Calculated properties

At the RPBE//rev-vdW-DF2 level, the reaction IrCp(CO)2* → Ir(cyclo[CCHCHCHCH])(CO)2* + H* on Ir(100) (remark: it probably has a faster way to split) shows an E$_{a}$,app (from the gas-phase reactant) of -1.79 eV.
At the r2SCAN meta-GGA level, Ca diffusion via vacancies in cubic purple gold (space group Fm$\bar{3}$m) (substituting for Al, as a complex with a vacant Al site) (remark: not checked against measurements; may not be converged with the cell's size) shows a vacancy–solute binding energy, positive for attraction of 0.75 eV.
According to transition-state theory on PBEsol, a single Au adatom on the Rh(111) surface (remark: the same calculation in r2SCAN+rVV10 missed its lab check on barriers; only a scale, as the barrier is under 3 kT) has a surface-diffusion hop rate per path, lowest-barrier direction, 400 °C of 1.1e+11 s⁻¹.
At the HSE06 + one-dimensional multiphonon theory level, the Ge-Si pair (Ge$_{Si}$–Si$_{i}$) in diamond cubic silicon (space group Fd$\bar{3}$m) (total spin moment of 1 μB in the +1 charge state and 0 μB in the 0 charge state, with a metastable structure in the +1 charge state) (remark: it has rearranged away from the named sites; one charge is never the lowest (negative U); from an extrapolated curve; other routes probably dominate; such values missed their lab check badly, and real capture can be far faster) shows an electron trapping cross-section at 300 K, direct multiphonon mechanism, trap charge +1 before capture of 3.7e-18 cm², an electron trapping cross-section at 150 K, direct multiphonon mechanism, trap charge +1 before capture of 6.1e-21 cm², an electron trapping cross-section at 450 K, direct multiphonon mechanism, trap charge +1 before capture of 7.3e-17 cm², an electron capture coefficient C$_{n}$ at 300 K by direct multiphonon capture, initial charge state +1 of 7.8e-11 cm³/s and an apparent activation energy for thermally activated electron capture, from σ$_{n}$(T) near 300 K, capture at charge +1 of 0.21 eV.
According to r²SCAN+rVV10, the reaction Si-O + H2O → Si-OH + H-O of one molecule with one Si-O bond in amorphous TiSi$_{2}$O$_{6}$ network (for one 1.66 Å Si–O bond chosen for a low-energy transition state, attacked Si bonded to 4 O, leaving O bonded to 1 Si and 1 Ti with a bond angle of 142°) (remark: barely checked against measurements; a learned potential made the glass; other bonds change too; probably about 0.2 eV too low, to judge by coupled cluster on molecules; the search is unsure in glasses with a metal) has an activation energy relative to the molecule's lowest-energy state next to the bond of 0.39 eV.
At the LAK on r²SCAN geometries level, an O atom (bonded to 1 In, 1 Ga and 2 Zn; 3.02 Å from the defect) at interstitial H (charge -1; as a hydroxyl; nearest metals Ga at 2.4 Å, Ga at 2.7 Å, Ga at 2.7 Å, In at 2.7 Å and In at 2.8 Å) in a-InGaZnO (In:Ga:Zn = 1:3:2) (remark: such values missed their lab check; a learned potential made the glass; metals trap two of the electrons, and in HSE06 such forms are almost never as stable as charge +1) shows a ¹⁷O NMR quadrupolar coupling parameter C_Q of 2.89 MHz.
At the PBEsol on HSE06 geometries level, the N-Y pair (N$_{O}$–Y$_{Hf}$) in ordered Hf$_{0.5}$Zr$_{0.5}$O$_{2}$ (space group Pc) (polar orthorhombic phase, Hf and Zr in alternate (001) planes, charge +3, spin 1/2, on the O site with 2 Hf and 1 Zr at a mean 2.11 Å, about C1 symmetry, nucleus: N with 2 O at 1.33 to 1.35 Å, 2 Zr at 2.26 to 2.74 Å and 1 Y at 2.34 Å, part of the defect and with the most spin) shows a ¹⁴N isotropic hyperfine coupling constant of 16.5 MHz, a ¹⁴N dipolar HFCC A$_{dip}$ (A∥ = A$_{iso}$ + 2A_dip) of 29.0 MHz, a ¹⁴N nuclear quadrupole coupling constant of 4.77 MHz and a spin density integrated over the atom's Voronoi cell of 0.476 electrons.
At the RPBE//rev-vdW-DF2 level, the dissociation of adsorbed Al(CH$_{3}$)$_{2}$Cl into adsorbed Al(CH$_{3}$)Cl and CH$_{3}$ on the Al/Ni-terminated NiAl(110) surface already bearing 7.5 CH$_{3}$ per nm² (slab cell with a surface area of 0.94 nm²) (remark: the layer has a lower arrangement that the search missed; the barrier may be far too high, as the path may not begin at the reactant's lowest pose; the saddle has no imaginary mode on a rigid slab; the layer rearranges into a higher form than its reference, and a lower one may exist; it binds differently on the clean surface) shows a transition-state energy relative to that on the clean surface, both referenced to the gas phase of 2.40 eV.
At the B2GP-PLYP-D3(BJ)//ωB97X-D3(BJ) level, the gas-phase dissociative electron attachment e⁻ + SbMe2(NEt2) → SbMe(NEt2)⁻ + CH3 (remark: not checked against measurements) shows a thermodynamic threshold energy at 0 K of 1.45 eV.
At the LAK on r²SCAN geometries level, a Zn atom (bonded to 5 O; 3.67 Å from the defect) at interstitial H (charge +1; as a hydroxyl; nearest metals Ga at 2.4 Å, Ga at 2.5 Å, Ga at 2.7 Å, Ga at 3.1 Å and Ga at 3.4 Å) in amorphous Ga-Zn-O with Ga:Zn = 5:1 (remark: such values missed their lab check; a learned potential made the glass; includes a lasting rearrangement of the glass) shows a ⁶⁷Zn C_Q of 35.1 MHz.
According to r²SCAN+rVV10, the clean rutile SnO$_{2}$(110) surface with 4.7 H nm⁻² adsorbed (1.29 nm² slab cell) (remark: a rebuilt layer, which a real surface needn't reach; electrons probably enter the slab's conduction band, so it's sensitive to the cell and method; sensitive to the slab's thickness) has a total number of ruptured back bonds in the cell of 3.
At the DD-RSH-CAM + a hydrogenic model with r²SCAN's band mass level, an interstitial Ag atom in cubic ordered Ga$_{0.875}$Al$_{0.125}$As (space group F$\bar{4}$3m) (ordered alloy) (remark: a lower state may be missing; spin-orbit coupling matters here, and is left out; less sure for a partly filled d or f shell; this method missed its lab check) shows a trap level E$_{t}$ − E$_{v}$ (+1/0) of 1.71 eV and a trap depth E$_{c}$ − E$_{t}$ (+1/0) of 0.00 eV.
At the LAK on r²SCAN geometries level, an O atom (bonded to 3 In and 1 Zn; 2.89 Å from the defect) at an O vacancy holding one H (charge +1; as H on metal; the missing O was bonded to 2 In and 2 Zn; nearest metals Zn at 1.8 Å, In at 2.2 Å, In at 2.2 Å, Zn at 2.9 Å and Zn at 3.5 Å) in amorphous In-Ga-Zn oxide (In:Ga:Zn = 5:1:3) (remark: such values missed their lab check; a learned potential made the glass) shows a ¹⁷O NMR quadrupolar coupling parameter C_Q of -2.02 MHz.
At the ωB97M-V//r²SCAN+rVV10 level, the ligand transfer F* + Si(CH3)3(OCH3) → OCH3* + SiF(CH3)3, which hands OCH3 to a top Al atom (originally bonded to 3 O and 3 F) on F-terminated α-Al$_{2}$O$_{3}$(0001) (15.3 F/nm²) (1.37 nm² slab cell) (remark: not checked against measurements) shows an adsorption energy E$_{ads}$ prior to reaction, with negative values for exothermic adsorption of -0.45 eV and a reaction energy from the separated reactants to the separated products, in the surface's lowest form found of -0.44 eV.
At the TASK level, near-interface nitrogen vacancy in a-Al$_{2}$O$_{3}$/a-Si$_{3}$N$_{4}$ (z = 3.1 Å into a-Si$_{3}$N$_{4}$ (z = 0 at interface 2), bonding neighbors: 3 Si) (remark: one site in one model; a metastable level in HSE06; not converged with the cell's size; the same calculation in HSE06 missed its lab check) shows a (+1/0) charge transition level above the VBM of amorphous Si$_{3}$N$_{4}$ of 2.85 eV.
At the LAK on r²SCAN geometries level, 3C-SiC (F-43m) with Se on 6.25% of the C sites (3.0×10²¹ cm⁻³) (periodic array of neutral dopants, at the undoped r2SCAN lattice, no spin-orbit coupling) (remark: the same calculation in HSE06 missed its lab check) shows an optical effective mass of the conduction electrons of 0.451 mₑ and a ħω_p of 4.30 eV.
According to PBEsol on r²SCAN geometries, interstitially incorporated La in amorphous Ta$_{50}$N$_{32}$O$_{18}$ (largest-void insertion with ionic relaxation, mean of the per-site values) (remark: not checked against measurements; a learned potential made the glass; the glass settled further at some sites) has a solution energy relative to bulk La of -2.60 eV.
According to r²SCAN+rVV10, one H2O molecule on free-standing graphene with a 16-atom hole (four rings, fused as in pyrene) whose 10 rim atoms each carry one F (remark: r2SCAN+rVV10 missed its lab check on the few such cases measured) has an energy of the physisorbed state relative to the separated adsorbate and surface of -0.263 eV.
According to HSE06-D3(BJ) on r²SCAN+rVV10 geometries, a bilayer of PtSSe (Se-Pt-S from the bottom) on H-MoTe2 in AbA CbA stacking (stacking listed bottom to top, anions in uppercase, layers strained to a common in-plane lattice constant) (remark: not checked against measurements; sensitive to the layer spacing, which this method didn't relax) has an energy relative to AbA BaC stacking of 23.65 meV per unit cell.
According to r²SCAN+rVV10, TaCl$_{5}$ on clean β-Si$_{3}$N$_{4}$(0001) (molecularly adsorbed at 0.67 per nm²) (remark: partly dissociated, with a bond stretched by over 18%; the surface is metastable, as it has a lower form) has an E$_{def}$(surface) of 1.43 eV, a distortion energy of the adsorbate, E$_{dist}$,ads of 2.79 eV, an adsorbate-surface interaction energy E$_{int}$ at the adsorbed geometry of -8.77 eV, a ΔE$_{c}$,nl on adsorption (nonlocal dispersion term) of -0.66 eV, a change in zero-point energy upon adsorption of 0.05 eV and a harmonic wavenumber of the highest-frequency adsorbate mode of 456 1/cm.
At the r2SCAN meta-GGA level, interstitial H in amorphous In-Mg oxide (In:Mg = 5:1) (remark: a learned potential made the glass; probably too shallow; leaves out levels buried in the valence band) shows a SD over sites of the filled KS level of H, q = -1 of 0.19 eV.
According to HSE06 hybrid DFT, the Mg-S pair (Mg$_{Ga}$–S$_{O}$) in monoclinic gallium(III) oxide (charge 0, spin 1/2, on the O site with 3 Ga at a mean 1.91 Å and the Ga site with 6 O at a mean 2.00 Å, about C1 symmetry, nucleus: O with 3 Ga at 1.86 to 2.03 Å and 1 Mg at 2.14 Å, 2.98 Å from the atom with the most spin) (remark: this charge is never the stable one) has a ¹⁷O principal hyperfine coupling constant (smallest in magnitude) of -5.22 MHz, a principal component of A(¹⁷O) with the second-largest magnitude of -5.43 MHz, a largest-magnitude principal value of the ¹⁷O hyperfine tensor of -15.0 MHz and a core-polarization contribution to the ¹⁷O isotropic hyperfine coupling constant of 2.40 MHz.
At the optB86b-vdW on r²SCAN geometries level, a W substitutional on Pt in cubic platinum dialuminide (space group Fm$\bar{3}$m) (chemical potentials bounded by the elemental phases or spontaneous vacancy formation, competing compounds not considered) (remark: not checked against measurements) shows a solution energy of W under Pt-rich conditions, relative to bulk W of 4.82 eV and a solution energy of W under Al-rich conditions, relative to bulk W of 2.16 eV.
At the r2SCAN meta-GGA level, Ni on Al's site in zinc-blende AlAs (space group F-43m) (in its lowest form at each charge) (remark: not checked against measurements) shows a lowest principal value of the defect elastic dipole, q = -1, Fermi energy at the valence-band maximum (expansion positive) of -3.2 eV, an elastic dipole P$_{mid}$ (intermediate eigenvalue, positive for outward expansion of the crystal), charge -1, E$_{F}$ = VBM of -3.2 eV and a largest principal value of the elastic dipole tensor in charge state -1 with the Fermi level at the VBM (positive for lattice expansion) of 1.0 eV.
At the HSE06 ΔSCF on r²SCAN+rVV10 geometries level, an N atom (in C9H17N2Zr; bonded to 2 C and Zr, and to Zr of the surface) of the adsorbed product of the step O-H* + ZrCp(NMe2)3 → O-Zr(C5H5)(NMe2)2* + HNMe2 on ZrO$_{2}$(001) (monoclinic, hydroxylated, bridging OH at 7.5 nm⁻²) (0.93 nm⁻² coverage) (remark: its lab check passed, but had no case like this; the product may have lower forms) shows a N 1s binding energy (referenced to the vacuum level of the adsorbate-free surface, calibrated to one measured line) of 402.92 eV.
At the RPBE level, O diffusion along the coincidence interface of Mo(110) with TiN(001) (12:10 supercell match, relative rotation 26.2°, with the strain (-1.9% and -4.1%) applied to TiN) (remark: the same calculation in r2SCAN missed its lab check; an idealized interface) shows an O interstitial migration barrier along [$\bar{1}$11] of 1.18 eV and an O interstitial migration barrier along [1$\bar{1}$2] of 1.18 eV.
At the HSE06 hybrid DFT level, the Ba-Ti pair (Ba$_{Hf}$–Ti$_{Hf}$) in monoclinic hafnia (space group P2$_{1}$/c) (charge -1, spin 1/2, about C1 symmetry, nucleus: O with 3 Hf at 2.05 to 2.11 Å, 2.59 Å from the atom with the most spin) (remark: this charge is never the stable one) shows an isotropic hyperfine interaction with the oxygen-17 nucleus of -8.54 MHz, an axial component of the ¹⁷O hyperfine tensor, (A∥ − A$_{iso}$)/2 of -4.93 MHz, a ¹⁷O quadrupole coupling constant of -0.72 MHz, a nuclear quadrupole coupling asymmetry η of 0.66, a spin density integrated over the atom's Voronoi cell of 0.027 electrons and a N$_{s}$↑ − N$_{s}$↓ in the atom's PAW sphere of 0.001 electrons.
According to r2SCAN meta-GGA, a Zn atom (bonded to 5 O; 2.68 Å from the defect) at an O vacancy (charge +2; the missing O was bonded to 4 Zn; nearest metals Zn at 1.9 Å, Zn at 2.2 Å, Zn at 2.4 Å, Zn at 2.7 Å and Zn at 2.9 Å) in a-InGaZnO (In:Ga:Zn = 1:1:2) (remark: not checked against measurements; a learned potential made the glass; without the cell's charged background, about 0.2 eV higher per unit of positive charge; with the core hole its sign may differ) has a Zn 1s binding energy shift without final-state effects, relative to the Zn average in the defect-free film of 0.44 eV and a Zn 1s binding energy shift without final-state effects, relative to the same atom in the absence of the defect of 0.08 eV.
At the r²SCAN+rVV10 level, a shorted capacitor of polar (Pca21) Hf0.5Zr0.5O2 (001) on Ti-ended TiN(111) and under Nb-ended NbN(111) (8 cation planes thick, ordered alloy, rock-salt TiN and rock-salt NbN strained to fit the film, abrupt single-domain model, polarization counted from cubic fluorite) (remark: not checked against measurements; an electrode reconstructed; electrons in the film probably pin an interface's barrier) shows a difference in electron barrier height averaged over both contacts (upward minus downward polarisation) of -0.11 eV.
At the HSE06 hybrid DFT level, the C-Ge pair (C$_{O}$–Ge$_{Si}$) in alpha-quartz silicon dioxide (space group P3$_{2}$21) (energetically preferred configuration in each charge state) (remark: the supercell may bias an open shell's anisotropy; not checked against measurements) shows a (0/-1) charge transition level above the VBM at -1.5% hydrostatic volume change of 4.713 eV, a (0/-1) charge transition level above the VBM at +1.5% hydrostatic volume change of 4.726 eV, a (0/-1) charge transition level above the VBM at -2% biaxial strain in the (001) plane of 4.716 eV, a (0/-1) charge transition level above the VBM at +2% biaxial strain in the (001) plane of 4.708 eV, a thermodynamic transition level (0/-1) relative to the valence band maximum, uniaxial stress along [100] giving -1% strain, energetically preferred orientation of 4.728 eV and a thermodynamic transition level (0/-1) relative to the valence band maximum, uniaxial stress along [100] giving +1% strain, energetically preferred orientation of 4.725 eV.
According to r²SCAN with a full core hole, an O atom (neighbours Ga at 2.00 Å (which has 5 O), In at 2.09 Å (5 O), In at 2.13 Å (6 O)) in amorphous In-Ga-O with In:Ga = 1:1 (defect-free, melt-quenched sample 7, broadened by 1 eV, energy scale aligned to the experimental peak of ZnO) (remark: not checked against measurements; a learned potential made the glass) has an O K-edge absorption cross section at the 1st of 2 peaks of 1.01 Mb and an absolute height of the 2nd of 2 peaks in the oxygen K-edge absorption spectrum of 0.75 Mb.
According to HISS, N substituting for O, with F added, near the a-SiO$_{2}$/a-InGaZnO$_{4}$ interface (within non-crystalline InGaZnO$_{4}$, 6.5 Å from interface no. 1) (remark: one site in one model; the glass itself may hold the carrier; includes a wider rearrangement of the stack; an unsure charge correction; the same calculation in HSE06 missed its lab check) has a (+6/+4) charge transition level above the VBM of amorphous InGaZnO$_{4}$ of 0.61 eV.